Simulation summary

| Crystal | Symmetry | Theory | Result |
|---|---|---|---|
| Rb(O<sub>2</sub>)F<sub>2</sub> | P-1, No. 2 | r2SCAN+rVV10 | nearest-neighbour O–O distance 1.16 Å; minimum O–F interatomic distance 2.05 Å; minimum Rb–F interatomic distance 2.72 Å |
| Y<sub>2</sub>HfAg | P4/mmm, No. 123 | r²SCAN | formation energy per atom -0.05 eV/atom |
| Ca<sub>2</sub>FeIr<sub>3</sub>Si<sub>4</sub> | P-4m2, No. 115 | r²SCAN | DOS(E<sub>F</sub>) 0.53 per eV per atom |
| RaMnI<sub>4</sub> | I4<sub>1</sub>/amd, No. 141 | r2SCAN+U+rVV10 | distance to the convex hull 89 meV per atom; density 4.41 g/cm3; ΔE<sub>f</sub> with SOC -1.349 eV/atom |
| Ca<sub>2</sub>Pd<sub>2</sub>Ag | C2/c, No. 15 | r²SCAN | L* 76; redness (a*) 3; CIELAB yellow-blue coordinate b* 5; C* (CIELAB color) 6 |
| NH4Al(BH4)4 | Fddd | r2SCAN+rVV10 | shear modulus μ 4.6 GPa; Young's modulus (Y) 12.2 GPa; Poisson coefficient 0.33; density 0.80 g/cm3; bulk modulus B 10.5 GPa; universal anisotropy factor A<sub>U</sub> 2.1 |
| SrCa4Sn15 | P4/mmm | r²SCAN | Sr-4d N(E<sub>F</sub>) per eV per Sr atom 0.19; Ca-3d N(E<sub>F</sub>) per eV per Ca atom 0.18; Sn-5s N(E<sub>F</sub>) per eV per Sn atom 0.027; Sn-5p N(E<sub>F</sub>) per eV per Sn atom 0.21 |
| RhSn<sub>4</sub> | Ccce, No. 68 | r²SCAN | average interband dielectric loss factor ε″ over the 800–2500 nm band 45 |